Simulation summary

crystal; space group; functional; excess enthalpy over a mechanical mixture of F-43m ZnSe and F-43m HgSe [meV/atom]
cubic Hg3Se4Zn; P-43m; Stillinger-Weber (force field); 8.876